r2SCAN-D4/SMD//B3LYP-D4 run on reaction of aqueous HF with Ge(SiH3)2F-H (a cluster model of SiGe) that breaks the Ge-H bond, with 3 extra explicit water molecules and 1 M etchant, via an associative route (remark: this method missed its lab check; the change with temperature is unreliable; ωB97M-V's barriers for Ge and SiGe are far above those from measured etch rates) finished: log10 of the reaction rate per bond in 1/s from the Eyring equation at 80 °C with 1 M etchant = -3.5
ωB97M-V/C-PCM//B3LYP-D4 run on Si–Si bond cleavage in the silicon cluster model SiH3-SiH3 by HF2⁻ in aqueous solution, with 3 extra explicit water molecules and 1 M etchant, via an associative route (remark: this method missed its lab check; the change with temperature is unreliable) finished: log10 of the reaction rate per bond in 1/s from the Eyring equation at 80 °C with 1 M etchant = -2.2
PBE0-D3(BJ)/SMD//B3LYP-D4 run on H3O⁺-mediated Si–C bond hydrolysis in Si(OH)F2–CH3 (low-k SiCOH cluster model) in aqueous solution, with 3 extra explicit water molecules and 1 M etchant, via an associative route (remark: this method missed its lab check; the change with temperature is unreliable; probably too high, as the hydronium must stay beside the bond) finished: log10 of the reaction rate per bond in 1/s from the Eyring equation at 80 °C with 1 M etchant = -16.2, log10 of the reaction rate per bond in 1/s from the Eyring equation at 160 °C with 1 M etchant = -12.6
r2SCAN-D4/SMD//B3LYP-D4 run on wet-etch step in which HCl in water breaks the In-N bond of the InN cluster model In(OH)F(H2O)-NHIn(OH)2(H2O), with 3 extra waters treated explicitly, 1 mol L⁻¹ preassembled etchant, metal first coordinates the incoming group (remark: this method missed its lab check; the change with temperature is unreliable; the metal has fewer neighbors than in many solids, so may react far more easily than its film; the metal may hold too few waters; ωB97M-V's barriers on metals are below measured ones; forms with a further bridge, which can be much lower, were left out) finished: log10 k (Eyring, per bond, k in s⁻¹, 80 °C, 1 M preassociated etchant) = 2.6
LC-ωPBE-D3(BJ)/SMD//B3LYP-D4 run on the aqueous cleavage of the Si-Si bond of SiH2F-SiH3 (a cluster model of silicon) by F⁻, 3 further explicit waters, etchant at 1 mol/L, associative path (remark: this method missed its lab check; the change with temperature is unreliable; rough, as its top isn't a saddle) finished: log10 of the reaction rate per bond in 1/s from the Eyring equation at 80 °C with 1 M etchant = -1.7
r2SCAN-D4/SMD//B3LYP-D4 run on the aqueous cleavage of the Ge-H bond of GeH(GeH3)(OH)-H (a cluster model of germanium) by HF, 3 further explicit waters, etchant at 1 mol/L, direct path with no adduct (remark: this method missed its lab check; the change with temperature is unreliable; ωB97M-V's barriers for Ge and SiGe are far above those from measured etch rates) finished: log10 of the reaction rate per bond in 1/s from the Eyring equation at 80 °C with 1 M etchant = -3.8
LC-ωPBE-D3(BJ)/SMD//B3LYP-D4 run on the aqueous cleavage of the Al-N bond of [Al(OH)3-NH2]⁻ (a cluster model of AlN in an alkali) by HF2⁻, 3 further explicit waters, etchant at 1 mol/L, a path on which the metal first binds the new group (remark: this method missed its lab check; the change with temperature is unreliable; continuum solvation is poor at so high a charge; the metal has fewer neighbors than in many solids, so may react far more easily than its film; the metal may hold too few waters; ωB97M-V's barriers on metals are below measured ones) finished: log10 of the reaction rate per bond in 1/s from the Eyring equation at 80 °C with 1 M etchant = 10.5
LC-ωPBE-D3(BJ)/SMD//B3LYP-D4 run on Si–O bond cleavage in the silicon oxynitride cluster model SiF3-OSi(NH2)3 by HF2⁻ in aqueous solution, with 3 extra explicit water molecules and 1 M etchant, via an associative route (remark: this method missed its lab check; the change with temperature is unreliable) finished: log10 of the reaction rate per bond in 1/s from the Eyring equation at 80 °C with 1 M etchant = 3.5
ωB97M-V/C-PCM//B3LYP-D4 run on acid hydrolysis of the Si-O bond in Si(OCH2CH3)3-OCH2CH3 by aqueous H3O⁺, with 3 extra explicit water molecules and 1 M etchant, via an associative route (remark: this method missed its lab check; the change with temperature is unreliable; probably too high, as the hydronium must stay beside the bond) finished: log10 of the reaction rate per bond in 1/s from the Eyring equation at 80 °C with 1 M etchant = 0.1, log10 of the reaction rate per bond in 1/s from the Eyring equation at 160 °C with 1 M etchant = 0.6
PBE0-D3(BJ)/SMD//B3LYP-D4 run on the aqueous cleavage of the Si-N bond of Si(NH2)2(OH)-NHSiH3 (a cluster model of silicon nitride) by HF with acetic acid, 3 further explicit waters, etchant at 1 mol/L, its parts already together, associative path (remark: this method missed its lab check; the change with temperature is unreliable; probably overstates the barrier, as another protonated group would leave first; a lower path may exist; ωB97M-V's Si-N barriers are far below those from measured etch rates) finished: log10 k (Eyring, per bond, k in s⁻¹, 80 °C, 1 M preassociated etchant) = 3.6
LC-ωPBE-D3(BJ)/SMD//B3LYP-D4 run on oxidation of the In–N bond in the InN cluster model In(OH)2(H2O)-NH2 by H2O2 in aqueous solution, extra explicit H2O: 3, etchant: 1 mol/L, reaction type: multistep oxidation (remark: this method missed its lab check; the change with temperature is unreliable; the metal has fewer neighbors than in many solids, so may react far more easily than its film; the metal may hold too few waters; ωB97M-V's barriers on metals are below measured ones) finished: log10 of the reaction rate per bond in 1/s from the Eyring equation at 80 °C with 1 M etchant = -13.3
PBE0-D3(BJ)/SMD//B3LYP-D4 run on Ge–Ge bond scission by HF2⁻ in water for the germanium model cluster GeH2(GeH3)–GeH3, explicit solvation by 3 extra waters, 1 molar etchant, direct channel, not via an adduct (remark: this method missed its lab check; the change with temperature is unreliable; a lower path may exist; ωB97M-V's barriers for Ge and SiGe are far above those from measured etch rates) finished: log10 of the reaction rate per bond in 1/s from the Eyring equation at 80 °C with 1 M etchant = -10.8
r2SCAN-D4/SMD//B3LYP-D4 run on splitting of Al(OH)F(H2O)-OAl(OH)2(H2O) (Al2O3 model cluster) at the Al–O bond by H2O2 (its O–O bond remaining unbroken) under aqueous conditions, 3 additional explicit water molecules, 1 M etchant, pathway in which the metal first binds the incoming group (remark: this method missed its lab check; the change with temperature is unreliable; the metal has fewer neighbors than in many solids, so may react far more easily than its film; the metal may hold too few waters; ωB97M-V's barriers on metals are below measured ones; forms with a further bridge, which can be much lower, were left out) finished: log10 of the reaction rate per bond in 1/s from the Eyring equation at 80 °C with 1 M etchant = 6.8
PBE0-D3(BJ)/SMD//B3LYP-D4 run on the aqueous cleavage of the In-O bond of In(OH)2(H2O)-OIn(OH)2(H2O) (a cluster model of In2O3) by oxalic acid, 3 further explicit waters, etchant at 1 mol/L, a path on which the metal first binds the new group (remark: this method missed its lab check; the change with temperature is unreliable; rough, as its top isn't a saddle; the metal has fewer neighbors than in many solids, so may react far more easily than its film; the metal may hold too few waters; ωB97M-V's barriers on metals are below measured ones; forms with a further bridge, which can be much lower, were left out) finished: log10 of the reaction rate per bond in 1/s from the Eyring equation at 80 °C with 1 M etchant = 5.3
PBE0-D3(BJ)/SMD//B3LYP-D4 run on wet-etch step in which HF in water breaks the In-N bond of the InN cluster model In(OH)2(H2O)-NHIn(OH)2(H2O), 3 additional explicit water molecules, 1 M etchant, pathway in which the metal first binds the incoming group (remark: this method missed its lab check; the change with temperature is unreliable; the metal has fewer neighbors than in many solids, so may react far more easily than its film; the metal may hold too few waters; ωB97M-V's barriers on metals are below measured ones; forms with a further bridge, which can be much lower, were left out) finished: log10 of the reaction rate per bond in 1/s from the Eyring equation at 80 °C with 1 M etchant = 1.9
LC-ωPBE-D3(BJ)/SMD//B3LYP-D4 run on Ga-O bond-breaking step in the aqueous H3PO4 etching of In, Ga, Zn or Sn oxide (e.g. IGZO or ITO, modeled by the Ga(OH)2(H2O)-OZn(OH)(H2O)2 cluster), 3 additional explicit water molecules, 1 M etchant, pathway in which the metal first binds the incoming group (remark: this method missed its lab check; the change with temperature is unreliable; the metal has fewer neighbors than in many solids, so may react far more easily than its film; the metal may hold too few waters; ωB97M-V's barriers on metals are below measured ones; forms with a further bridge, which can be much lower, were left out) finished: log10 of the reaction rate per bond in 1/s from the Eyring equation at 80 °C with 1 M etchant = 5.6, log10 of the reaction rate per bond in 1/s from the Eyring equation at 160 °C with 1 M etchant = 6.9
PBE0-D3(BJ)/SMD//B3LYP-D4 run on oxidation of the Si–Ge bond in the SiGe cluster model SiH2(GeH3)-GeH3 by H2O2 in aqueous solution, extra explicit H2O: 3, etchant: 1 mol/L, reaction type: multistep oxidation (remark: this method missed its lab check; the change with temperature is unreliable; ωB97M-V's barriers for Ge and SiGe are far above those from measured etch rates) finished: log10 of the reaction rate per bond in 1/s from the Eyring equation at 80 °C with 1 M etchant = -5.7
ωB97M-V/C-PCM//B3LYP-D4 run on aqueous cleavage of the Si-O bond of SiF-O at a corner of the cage Si4O6, whose other corners bear H (a cluster model of SiO2) by F⁻, with 3 extra explicit water molecules and 1 M etchant, via an associative route (remark: this method missed its lab check; the change with temperature is unreliable; rough, as its top isn't a saddle) finished: log10 of the reaction rate per bond in 1/s from the Eyring equation at 80 °C with 1 M etchant = 4.5
ωB97M-V/C-PCM//B3LYP-D4 run on Ge-Si hydrolysis aided by H2NCH2CH2NH2 (aqueous, SiGe modeled as the cluster Ge(SiH3)(OH)2-SiH3), with 3 extra explicit water molecules and 1 M etchant, via an associative route (remark: this method missed its lab check; the change with temperature is unreliable; ωB97M-V's barriers for Ge and SiGe are far above those from measured etch rates) finished: log10 of the reaction rate per bond in 1/s from the Eyring equation at 80 °C with 1 M etchant = -2.3
r2SCAN-D4/SMD//B3LYP-D4 run on aqueous cleavage of the Zn-O bond of Zn(OH)(H2O)2-OGa(OH)2(H2O) (a cluster model of an oxide of In, Ga, Zn or Sn, such as IGZO or ITO) by HF with H3O⁺, with 3 extra waters treated explicitly, 1 mol L⁻¹ preassembled etchant, metal first coordinates the incoming group (remark: this method missed its lab check; the change with temperature is unreliable; the metal has fewer neighbors than in many solids, so may react far more easily than its film; the metal may hold too few waters; ωB97M-V's barriers on metals are below measured ones; forms with a further bridge, which can be much lower, were left out) finished: log10 k (Eyring, per bond, k in s⁻¹, 80 °C, 1 M preassociated etchant) = 9.1
LC-ωPBE-D3(BJ)/SMD//B3LYP-D4 run on Si–Cl hydrolysis of SiCl(OH)2-Cl (aqueous, HF-assisted), with 3 extra explicit water molecules and 1 M etchant, via an associative route (remark: this method missed its lab check; the change with temperature is unreliable) finished: log10 of the reaction rate per bond in 1/s from the Eyring equation at 80 °C with 1 M etchant = 3.7
LC-ωPBE-D3(BJ)/SMD//B3LYP-D4 run on Si–N bond cleavage by aqueous H2PO4⁻ in the silicon nitride cluster model Si(NHSiH3)2F-NHSiH3, with 3 extra explicit water molecules and 1 M etchant, via an associative route (remark: this method missed its lab check; the change with temperature is unreliable; ωB97M-V's Si-N barriers are far below those from measured etch rates) finished: log10 of the reaction rate per bond in 1/s from the Eyring equation at 80 °C with 1 M etchant = 5.6, log10 of the reaction rate per bond in 1/s from the Eyring equation at 160 °C with 1 M etchant = 5.0
ωB97M-V/C-PCM//B3LYP-D4 run on aqueous cleavage of the Sn-O bond of Sn(CH3)(OH)2-OSn(OH)2CH3 (a cluster model of a tin-oxo resist) by water, hydrolysis pathway, in pure water, 3 extra water molecules treated explicitly (remark: this method missed its lab check; the change with temperature is unreliable; the metal has fewer neighbors than in many solids, so may react far more easily than its film; the metal may hold too few waters; ωB97M-V's barriers on metals are below measured ones; forms with a further bridge, which can be much lower, were left out) finished: log10 k (Eyring, per bond, k in s⁻¹, 80 °C, pure water) = 8.5, log10 k (Eyring, per bond, k in s⁻¹, 160 °C, pure water) = 7.6
ωB97M-V/C-PCM//B3LYP-D4 run on Si-N bond breaking by H2O (aqueous, Si3N4 cluster model Si(OH)3-NHSi(OH)3), associative reaction in pure water with 3 more waters included explicitly (remark: this method missed its lab check; the change with temperature is unreliable; ωB97M-V's Si-N barriers are far below those from measured etch rates) finished: log10 k (Eyring, per bond, k in s⁻¹, 80 °C, pure water) = -1.1, log10 k (Eyring, per bond, k in s⁻¹, 160 °C, pure water) = -0.6